Simulation summary

When dissolved Ca in ZrSi2 (space group Cmcm) (rich limits set by the pure elements or spontaneous vacancies, ignoring other compounds) is calculated with RPBE on r²SCAN geometries (remark: the same calculation in r2SCAN missed its lab check), the Q (V_Si mechanism, equilibrium, Zr-rich, from the most stable site) is 0.69 eV and the activation energy for Si-vacancy-mediated diffusion at equilibrium under Si-rich conditions, referenced to the most stable site is 3.77 eV.
When cadmium impurity atoms dissolved in orthorhombic nickel silicide NiSi (space group No. 62) (chemical potentials bounded by the elemental phases or spontaneous vacancy formation, competing compounds not considered) is calculated with PBEsol on r²SCAN geometries (remark: the same calculation in r2SCAN missed its lab check; this route is in doubt), the Q (V_Si mechanism, equilibrium, Ni-rich, from the most stable site) is 2.43 eV and the activation energy for Si-vacancy-mediated diffusion at equilibrium under Si-rich conditions, referenced to the most stable site is 3.61 eV.
We ran r2SCAN on dissolved Co in RhSi (space group Pnma) (rich limits set by the pure elements or spontaneous vacancies, ignoring other compounds) (remark: this method missed its lab check) and found that its Q (V_Si mechanism, equilibrium, Rh-rich, from the most stable site) is 1.87 eV and its activation energy for Si-vacancy-mediated diffusion at equilibrium under Si-rich conditions, referenced to the most stable site is 6.94 eV.
When beryllium impurity atoms dissolved in hexagonal tantalum silicide TaSi2 (space group No. 180) (chemical potentials bounded by the elemental phases or spontaneous vacancy formation, competing compounds not considered) is calculated with optB86b-vdW on r²SCAN geometries (remark: the same calculation in r2SCAN missed its lab check), the Q (V_Si mechanism, equilibrium, Ta-rich, from the most stable site) is 2.22 eV and the activation energy for Si-vacancy-mediated diffusion at equilibrium under Si-rich conditions, referenced to the most stable site is 2.90 eV.
When copper impurity atoms dissolved in cubic nickel silicide NiSi2 (space group No. 225) (chemical potentials bounded by the elemental phases or spontaneous vacancy formation, competing compounds not considered) is calculated with r2SCAN (remark: this method missed its lab check), the Q (V_Si mechanism, equilibrium, Ni-rich, from the most stable site) is 1.79 eV and the activation energy for Si-vacancy-mediated diffusion at equilibrium under Si-rich conditions, referenced to the most stable site is 1.95 eV.
We ran optB86b-vdW on r²SCAN geometries on titanium impurity atoms dissolved in cubic ruthenium silicide RuSi (space group No. 221) (chemical potentials bounded by the elemental phases or spontaneous vacancy formation, competing compounds not considered) (remark: the same calculation in r2SCAN missed its lab check) and found that its Q (V_Si mechanism, equilibrium, Ru-rich, from the most stable site) is 3.56 eV and its activation energy for Si-vacancy-mediated diffusion at equilibrium under Si-rich conditions, referenced to the most stable site is 4.16 eV.
When cadmium impurity atoms dissolved in cubic cobalt silicide CoSi2 (space group No. 225) (chemical potentials bounded by the elemental phases or spontaneous vacancy formation, competing compounds not considered) is calculated with optB86b-vdW on r²SCAN geometries (remark: the same calculation in r2SCAN missed its lab check; this route is in doubt), the Q (V_Si mechanism, equilibrium, Co-rich, from the most stable site) is 2.29 eV and the activation energy for Si-vacancy-mediated diffusion at equilibrium under Si-rich conditions, referenced to the most stable site is 2.96 eV.
When germanium impurity atoms dissolved in hexagonal niobium silicide NbSi2 (space group No. 180) (chemical potentials bounded by the elemental phases or spontaneous vacancy formation, competing compounds not considered) is calculated with PBEsol on r²SCAN geometries (remark: the same calculation in r2SCAN missed its lab check), the Q (V_Si mechanism, equilibrium, Nb-rich, from the most stable site) is 2.45 eV and the activation energy for Si-vacancy-mediated diffusion at equilibrium under Si-rich conditions, referenced to the most stable site is 3.44 eV.